Calculated properties

| formula | symmetry | functional | formation energy per atom [eV/atom] |
|---|---|---|---|
| Ba3LaAu2Ga6 | P6/mmm | DFT-r2SCAN | -0.66 |
| TaPt3Zn2 | P4/mmm | DFT-r2SCAN | -0.66 |
| AlGa<sub>2</sub>MnS<sub>6</sub> | C2/c, monoclinic | DFT-r2SCAN | -0.89 |
| SnNi<sub>6</sub>Ta | P4/mmm, tetragonal | DFT-r2SCAN | -0.24 |
| GaKCl<sub>3</sub> | P2<sub>1</sub>/c, monoclinic | r²SCAN+rVV10 | -1.74 |
| NiPbTeO<sub>6</sub> | P-31c, trigonal | r²SCAN+U | -1.08 |
| LaMgAgAl | F-43m | DFT-r2SCAN | -0.29 |
| Mn<sub>4</sub>ScGe<sub>6</sub> | I-42m, tetragonal | DFT-r2SCAN | -0.07 |
| Pm2TbIn3Se6 | C2/m | r²SCAN+rVV10 | -1.49 |
| Sn<sub>2</sub>Au<sub>3</sub>Ge<sub>2</sub> | C2/m, monoclinic | DFT-r2SCAN | 0.04 |
| BeCuRbSe<sub>2</sub> | Cmme, orthorhombic | DFT-r2SCAN | -0.84 |
| BiRbGeO<sub>4</sub> | P2<sub>1</sub>/m, monoclinic | DFT-r2SCAN | -1.67 |